Formula, Symmetry, System, Theory, Energy of substitution [eV]
kyanite (Al2O5Si), P-1, "substitutional W on the Al site (W_Al) (site 1 of 4), 1 in 8", GGA-PBEsol, 6.81
BCuSSe, I212121, "substitutional Al on the B site (Al_B), 1 in 10", r²SCAN, -1.75
ZnTe, P6422, "Ni substituting for Zn, 1 in 12", r2SCAN+rVV10, 1.35
AlNTi, I-4m2, "substitutional Zr on the Ti site (Zr_Ti), 1 in 10", HSE, -0.12